formula & space group & system & method & V/N [Å^3/atom] \\
\hline
Hf$_{6}$NO & R$\bar{3}$ & - & r2SCAN & 17.2 \\
MoReS$_{4}$ & P$\bar{3}$m1 & - & rev-vdW-DF2 & 17.7 \\
Sc$_{2}$ZrCo$_{3}$ & P4/mmm & - & MACE-MPA-0 (machine-learned potential) & 15.7 \\
Si$_{4}$Ge$_{3}$Sn & Amm2 & pressurized to 4 GPa & PET-MAD-S 1.6 (machine-learned potential) & 21.7 \\